{"formula": "otherwise H-covered Si(111)", "case": "reaction SiH2Cl2(g) → SiHCl2* + H* (dissociative adsorption) at two neighbouring top atoms (bare Si and bare Si), 1.15 nm² cell", "xc": "transition-state theory on r²SCAN+rVV10", "remark": "this method missed its lab check on barriers", "base-10 logarithm of the rate constant (s⁻¹) at 800 °C, with the adsorbed state as the initial state": 11.9}
{"formula": "LiC6", "sg": "P6/mmm", "xc": "HSE06", "remark": "not checked against measurements", "Fermi surface area (both spin channels included) [Å⁻²]": 24.0, "v_F (Fermi-surface average) [×10⁵ m/s]": 9.98, "N(E_F) [states/(eV atom)]": 0.136}
{"formula": "Mo occupying Si sites at a symmetric tilt boundary in C11b MoSi2 (boundary plane (112), tilt axis [1-10])", "case": "with 1.22 solute atoms per square nanometre", "xc": "PBEsol + Landauer transport", "remark": "the same calculation in r2SCAN missed its lab check on pure metals' clean boundaries; may not be converged; sensitive to the cell, as the crystal has few channels", "Δγ_GB (specific resistance change from the clean GB) [fΩ m²]": -4.9, "specific resistance (resistance × area) [fΩ m²]": 8.84, "mean electron reflectivity [%]": 56.0, "conductance per area from the Landauer formula [×10¹⁵ S/m²]": 0.06340}
{"formula": "amorphous InGaZnO_x (In/Ga/Zn molar ratio 2/1/1)", "case": "Ga atom (neighbours O at 1.84, 1.88, 1.88 and 1.93 Å; nearest metal In at 3.16 Å), defect-free, melt-quenched sample 6", "xc": "LAK ΔSCF on r²SCAN geometries", "remark": "not checked against measurements; a learned potential made the glass", "ΔBE(Ga 2p) relative to the Ga mean in the defect-free film [eV]": 0.16}
{"formula": "fluorite-type platinum dialuminide", "sg": "Fm-3m", "xc": "RPBE", "remark": "not checked against measurements", "ballistic conductance per unit area across the (001) plane [×10¹⁵ S/m²]": 0.902, "ballistic conductance per unit area across the (110) plane [×10¹⁵ S/m²]": 0.870, "ballistic conductance per unit area across the (111) plane [×10¹⁵ S/m²]": 0.902, "orientation-averaged ballistic conductance per unit area [×10¹⁵ S/m²]": 0.891}
{"formula": "amorphous InGaZnO_x (In/Ga/Zn molar ratio 1/1/4)", "case": "Zn atom (bonded to 4 O; 2.79 Å from the defect) at an O vacancy (charge +2; the missing O was bonded to 4 Zn; nearest metals Zn at 2.0 Å, Zn at 2.1 Å, Zn at 2.2 Å, Zn at 2.8 Å and Zn at 3.3 Å)", "xc": "LAK on r²SCAN geometries", "remark": "such values missed their lab check; a learned potential made the glass", "QCC C_Q for Zn-67 [MHz]": 17.7}
{"formula": "rearranged OH-terminated amorphous Al2O3 after adsorption of 0.9 HCl/nm²", "case": "simulation cell with a 1.11 nm² cross-section parallel to the surface", "xc": "r²SCAN+rVV10", "remark": "a rebuilt layer, which a real surface needn't reach; from a provisional projection; one patch of a glass that a learned potential made", "arithmetic mean of the H-O ICOHP over added H atoms bonded to 1 O [eV]": -9.48, "mean H-O bond order (ICOBI) for added H bonded to 1 O": 0.77}
{"formula": "gaseous Bi(iPr)3", "case": "from the crystal with space group Pc, 2 formula units per primitive cell", "xc": "rev-vdW-DF2", "magnitude of the molecular dipole [D]": 0.34, "mean distance between bonded bismuth and carbon atoms [Å]": 2.321}
{"formula": "tellurium-doped GaAs (F-43m) with a dopant concentration of 6.9×10²⁰ atoms/cm³ (3.12% of the arsenic replaced)", "case": "periodic dopants in the neutral charge state, lattice vectors of the r2SCAN-relaxed undoped host, spin-orbit effects omitted", "xc": "HSE06 on r²SCAN geometries", "remark": "not checked against measurements", "number of free electrons per dopant atom": 1, "calculated host bandgap before doping [eV]": 1.304}
{"formula": "wurtzite GaN", "sg": "P63mc", "case": "B on Ga's site next to F on N's site, charge +2, Cs symmetry, atom: the defect's B, with 3 N as neighbours", "xc": "r2SCAN", "on-site force constant along the stiffest axis (all other atoms fixed) [eV/Å²]": 26.7, "on-site IFC (intermediate axis, other atoms fixed) [eV/Å²]": 25.9, "on-site force constant along the softest direction (all other atoms fixed) [eV/Å²]": 17.7}
{"formula": "aqueous [Al(NH2OH)(OH)(H2O)4]²⁺", "case": "octahedral, singlet, ligand bound by 1 O on N, protonated at amine N; ligand, in any protonation state: hydroxylamine", "xc": "B3LYP-D4/C-PCM with 12 explicit outer waters", "mean bond length from Al to the ligand's O on N [Å]": 1.897, "mean Al–OH bond distance [Å]": 1.823, "mean Al–O(aqua) distance [Å]": 1.949, "number of H-bonds donated to outer-shell waters": 10, "count of accepted hydrogen bonds from outer-sphere water": 4}
{"formula": "CH2OH* → HCHO* + H* on W(110)", "xc": "r²SCAN+rVV10//rev-vdW-DF2", "remark": "not checked against measurements", "reaction energy E_rxn, non-interacting separate adsorbates [eV]": -1.45}